DFT results

formula & symmetry & case & method & remark & result \\
\hline
Co$_2$Cu$_3$Ti$_3$ & P$\bar{6}$2m, No. 189 & Au replacing Cu (AuCu), 1 in 9 & DFT-r2SCAN & - & electronic density of states near the Fermi level (within about 0.4 eV) 0.622 states/eV per atom \\
In7N2P2Sb3 & R3m & - & DFT-r2SCAN & - & electronic density of states near the Fermi level (within about 0.4 eV) 0.117 states/eV per atom \\
Ca$_3$S$_8$Sc$_3$Zn & R$\bar{3}$m, No. 166 & neutral S interstitial (S$_\text{i}$), 60-atom cell & DFT-PBEsol & - & electronic density of states near the Fermi level (within about 0.4 eV) 0.240 states/eV per atom \\
As$_3$Co$_3$NiS$_5$ & R3, No. 146 & Cr replacing Co (CrCo), 1 in 6 & DFT-r2SCAN & - & electronic density of states near the Fermi level (within about 0.4 eV) 0.416 states/eV per atom \\
Au$_3$La$_2$Pd$_2$ & C2/m, No. 12 & neutral Pd antisite on the Au site (PdAu) (12-fold site), 28-atom cell & vdW-DF2 & - & electronic density of states near the Fermi level (within about 0.4 eV) 0.485 states/eV per atom \\
Cr$_3$SiZr$_2$ & P6$_3$/mmc, No. 194 & neutral Zr monovacancy (VZr), 36-atom cell & HSE12s & - & electronic density of states near the Fermi level (within about 0.4 eV) 0.626 states/eV per atom \\
BPt$_4$Sr & P6/mmm, No. 191 & neutral Pt monovacancy (VPt) (6-fold site), 36-atom cell & DFT-r2SCAN & - & electronic density of states near the Fermi level (within about 0.4 eV) 0.453 states/eV per atom \\
Ag$_2$Cu$_3$ & P4$_2$/m, No. 84 & - & AM05 & - & electronic density of states near the Fermi level (within about 0.4 eV) 0.283 states/eV per atom \\
NbNiB & P-62m & Hf substituting for Nb, 1 in 9 & DFT-PBEsol & doubtful: the average over energy may be far from the value at the Fermi level itself, and can even change the other way & electronic density of states near the Fermi level (within about 0.4 eV) 0.621 states/eV per atom \\
O$_6$TiV$_3$ & R3m, No. 160 & Co replacing vanadium (Co$_\text{V}$) (site 1 of 3), 1 in 9 & DFT-PBEsol & - & electronic density of states near the Fermi level (within about 0.4 eV) 0.423 states/eV per atom; spin polarisation near the Fermi level 13.50 %; total magnetic moment per cell 2.985 μ_B; largest local magnetic moment (spin contribution) 1.762 μ_B \\
SrLaAs2O8 & I-4 & - & SCAN & - & electronic density of states near the Fermi level (within about 0.4 eV) 0.758 states/eV per atom \\
AgPt$_2$Te$_3$ & P$\bar{3}$m1, No. 164 & neutral Te interstitial (Te$_\text{i}$), 36-atom cell & DFT-HSE06 & doubtful: a label or description may not fit the structure that was computed & electronic density of states near the Fermi level (within about 0.4 eV) 0.209 states/eV per atom \\
CaPd$_2$Sb & Pnma, No. 62 & Sr replacing Ca (SrCa), 1 in 8 & r2SCAN+SOC & - & electronic density of states near the Fermi level (within about 0.4 eV) 0.303 states/eV per atom \\
B1 columbium carbide & - & N replacing C (NC), 1 in 27 & r2SCAN+D3(BJ)-ATM & - & electronic density of states near the Fermi level (within about 0.4 eV) 0.350 states/eV per atom \\
η-N$_2$Ti$_3$ & - & - & DFT-PBEsol & - & electronic density of states near the Fermi level (within about 0.4 eV) 0.540 states/eV per atom \\
Mg4Ag3Ga & P4/mmm & - & r2SCAN+rVV10 & - & electronic density of states near the Fermi level (within about 0.4 eV) 0.281 states/eV per atom \\